Simulation summary

tetragonal Sc2Rh5ZnB2 in P4/mbm
functional: r2SCAN
bulk modulus: 205 GPa

trigonal Rh3Zn2Sb in P-3m1
functional: r2SCAN
bulk modulus: 187 GPa